Simulation summary

Cd2STe (space group R3m), neutral Te-on-S antisite (site 1 of 2), 32-atom cell, from the pure elements by PET-MAD-S 1.6 (machine-learned potential) => formation energy E_f 0.43 eV
Ag(11-20) slab (space group R-3m), film thickness 7.1 Å by GGA-PBEsol => E_vac − EF 4.33 eV; vs experiment: Ag (phase not stated): work function 4.3 eV (in vacuum)
Cu, (001) film, about 7 Å thick, with Al for the outermost Cu by WC => computed band-gap energy 0.00 eV
Sc5Al2N7 (space group C2/m), neutral Al_Sc defect (site 3 of 3), simulation box of 42 atoms by HSE06 => computed widest band gap in the vicinity of the Fermi level 1.593 eV, computed energy gap between occupied and unoccupied states 1.593 eV